Computed values

MgLiBi (F$\bar{4}$3m) / DFT (LDA) / volume 21.8 Å³ per atom
Sc$_3$InN$_4$ (R$\bar{3}$m) / PET-OMAD-S (machine-learned potential) / volume 11.5 Å³ per atom
TaRuRhCu (P4mm) / PET-OMat-S (machine-learned potential) / volume 14.5 Å³ per atom
BAl$_2$P$_3$ (Imm2) / PBEsol+D3(BJ) / volume 17.0 Å³ per atom